Simulation summary

## α-Al₂O₃ (0001) (hydroxylated, bridging OH: 15.3 nm⁻²), B atom (bonded to 3 H, and to O of the surface) of intact adsorbed BH3, coverage = 0.73/nm2
HSE06 ΔSCF on r2SCAN+rVV10 geometries results
remark: its lab check passed, but had no case like this
core-level B 1s binding energy (from the vacuum level of the adsorbate-free surface, calibrated to one measured line): 193.08 eV

## α-cristobalite SiO₂(101) slab with single (Q3) silanols at a coverage of 4.9 nm⁻², B atom (in BCl3HHfO2; bonded to 2 O, and to O of the surface) of the adsorbed product of the step B-O-H* + HfCl4 → B-O-HfCl3* + HCl (earlier: BCl3 binds at O-H and loses Cl as HCl, then H2O replaces the grafted group's Cl with OH, releasing HCl (twice)), coverage = 0.61/nm2
r2SCAN ΔSCF on r2SCAN+rVV10 geometries results
remark: its lab check passed, but had no case like this; the product may have lower forms
core-level B 1s binding energy (from the vacuum level of the adsorbate-free surface, calibrated to one measured line): 198.86 eV